Simulation summary

At the transition-state theory on HSE06-D3(BJ)//r²SCAN+rVV10 level, diethyl disulfide adsorbed on a-SiO2 with a surface OH coverage of 4.1 per nm² (1.45 nm² slab cell, gas phase at 10 Pa) (remark: not checked against measurements; one patch of a glass that a learned potential made; the slab has a lower form) shows a log10 of the equilibrium fractional coverage by the intact molecule at 250 °C, ignoring reactions of -2.2.